r2SCAN+rVV10, for the best-conducting or the mean polarisation gives GaB4N4 (P-6m2) an energy of the first plasmon for the polarisation of highest conductivity or averaged over polarisations of 3.19 eV.
r2SCAN+rVV10, for the best-conducting or the mean polarisation gives Cu4Se3S (P3m1) an energy of the first plasmon for the polarisation of highest conductivity or averaged over polarisations of 2.27 eV.
r2SCAN+rVV10, for the best-conducting or the mean polarisation gives In4BiTe2 (I41/amd) (remark: above a zero of ε1 at 1.43 eV that is too damped to count) an energy of the first plasmon for the polarisation of highest conductivity or averaged over polarisations of 13.11 eV.
r2SCAN, for the best-conducting or the mean polarisation gives triclinic Ti13Sc5MgN20 (P1) (wavelength: 633, thickness: 10) (remark: above a zero of ε1 at 1.86 eV that is too damped to count) an energy of the first plasmon for the polarisation of highest conductivity or averaged over polarisations of 12.44 eV.
r2SCAN, for the best-conducting or the mean polarisation predicts that HfZrCu (I4mm) (wavelength: 633, thickness: 10) (remark: above a zero of ε1 at 0.88 eV that is too damped to count) has an energy of the first plasmon for the polarisation of highest conductivity or averaged over polarisations of 16.03 eV.
r2SCAN+rVV10, for the best-conducting or the mean polarisation gives Cs6InO3 (C2/m) (wavelength: 555, thickness: 200) an energy of the first plasmon for the polarisation of highest conductivity or averaged over polarisations of 1.74 eV.
r2SCAN, for the best-conducting or the mean polarisation gives hexagonal Ti3Si (P63/mmc) (remark: above a zero of ε1 at 0.99 eV that is too damped to count) an energy of the first plasmon for the polarisation of highest conductivity or averaged over polarisations of 17.17 eV.
r2SCAN, for the best-conducting or the mean polarisation predicts that rhombohedral Zr6AlCaN8 (R3m) has an energy of the first plasmon for the polarisation of highest conductivity or averaged over polarisations of 2.58 eV.
r2SCAN, for the best-conducting or the mean polarisation predicts that trigonal Ti9Al4Fe3N16 (P3m1) (wavelength: 555, thickness: 200) (remark: above a zero of ε1 at 2.07 eV that is too damped to count) has an energy of the first plasmon for the polarisation of highest conductivity or averaged over polarisations of 17.01 eV.
r2SCAN, for the best-conducting or the mean polarisation predicts that Li4SiSb3 (Im-3m) has an energy of the first plasmon for the polarisation of highest conductivity or averaged over polarisations of 3.89 eV.
r2SCAN, for the best-conducting or the mean polarisation gives SrY3Te4 (Pm-3m) an energy of the first plasmon for the polarisation of highest conductivity or averaged over polarisations of 2.03 eV.
PBEsol, for the best-conducting or the mean polarisation predicts that rhombohedral Al4Pd2Li (R-3m) (wavelength: 800, thickness: 10) (remark: above a zero of ε1 at 2.21 eV that is too damped to count) has an energy of the first plasmon for the polarisation of highest conductivity or averaged over polarisations of 15.85 eV.